First-principles data

Within DFT (PBEsol), monoclinic Mg3ZnAl (space group C2/m) is found to have a volume of 19.8 Å³/atom.
triclinic HgAlGaTe2Se2 (space group P1) was studied in PET-OMAD-S (machine-learned potential), where its volume equals 28.5 Å³/atom.
tetragonal BaFeRhP2 (space group I-4m2) was studied in MACE-MPA-0 (machine-learned potential), where its volume equals 19.3 Å³/atom.
Within PET-OMAD-S (machine-learned potential), orthorhombic Nb12TaMo3 (space group Amm2) is found to have a volume of 17.1 Å³/atom.